Calculated properties

* pyrite-type PbO2: SevenNet-l3i5 (machine-learned potential) relative energy E_rel (reference: Pnnm structure) 34.58 meV atom⁻¹
* CaCl2 (P42/mnm): B3PW91 (remark: doubtful: it includes the strain energy of another functional's geometry) relative energy E_rel (reference: Pnnm structure) -1.81 meV atom⁻¹